First-principles data

r2SCAN ΔSCF on r2SCAN+rVV10 geometries predicts that a C atom (in C6H16N2Zr; bonded to 3 H and C; one of 2 alike) of the adsorbed product of the step O-H* + O-Zr(NEtMe)3* → (O)2Zr(NEtMe)2* + HNEtMe (earlier: Zr(NEtMe)4 binds at O-H and loses NEtMe as HNEtMe) on am-SiO$_2$ with a surface OH concentration of 4.1 per nm² (at a coverage of 0.69/nm²) (remark: not checked against measurements; one small patch, and a learned potential made the glass; the surface is metastable, as it has a lower form; the product may have lower forms) has a C 1s core-level shift (CLS) relative to C bonded to 3 H and C in gas-phase Zr(NEtMe)4 of -0.05 eV, an initial-state part of the C 1s shift (relative to C bonded to 3 H and C in gaseous Zr(NEtMe)4) of 0.48 eV and a final-state (screening) part of the C 1s shift (relative to C bonded to 3 H and C in gaseous Zr(NEtMe)4) of -0.53 eV. HSE06 ΔSCF on r2SCAN+rVV10 geometries gives a C atom (bonded to 3 H and Al; one of 2 alike) of intact adsorbed AlMe2(OiPr) on bare monoclinic HfO2(001) (coverage 0.95 per nm²) (remark: not checked against measurements; the surface is metastable, as it has a lower form; at best metastable, as a reacted form is lower; a bond of the surface opens) a C 1s binding energy shift relative to C bonded to 3 H and Al in gas-phase AlMe2(OiPr) of -1.09 eV.